Computed values

Calculations on randomly placed Nb atoms on Si sites in NbSi2 (P6222) (3.2 per 100 lattice sites, or 5% of the Si sites, atoms at rest, averaged over directions) with r2SCAN + Kubo-Greenwood on PBEsol geometries (remark: not checked against measurements) yield a residual resistivity of 124 μΩ cm and a residual resistivity per defect concentration of 39 μΩ cm per % of sites.